Computed values

compound & space group & theory & bulk modulus [GPa] \\
\hline
MoRh$_2$Cu & I4/mmm, no. 139 & MACE-MPA-0 (machine-learned potential) & 242 \\
Zr$_2$TaRh & P4/mmm, no. 123 & DFT-PBEsol & 161 \\
PtAu & Pmmn & DFT-PBEsol & 224 \\
Sn5Se5S & C2/m & PET-MAD-S 1.6 (machine-learned potential) & 44 \\
RhPt$_5$ & P4/mmm, no. 123 & PET-MAD-S 1.6 (machine-learned potential) & 221 \\
LiBa$_2$AlS$_4$ & P2$_1$/m, no. 11 & PET-OMat-S (machine-learned potential) & 42 \\
Cu$_3$Ag$_2$Al$_4$ & Imm2, no. 44 & PET-OMat-S (machine-learned potential) & 103 \\
Ta$_2$W$_3$CrN$_6$ & C2/m, no. 12 & PET-OMat-S (machine-learned potential) & 357 \\
SrPdGa$_2$ & R$\bar{3}$m, no. 166 & PET-MAD-S 1.6 (machine-learned potential) & 61 \\
SrCaPd2P2 & Pmm2 & DFT-HSE06 & 82 \\
niobium subcarbide (Nb$_2$C) & P$\bar{3}$m1, no. 164 & DFT-r2SCAN & 234 \\
LaSeO$_3$F & P$\bar{1}$, no. 2 & SevenNet-0 (machine-learned potential) & 41 \\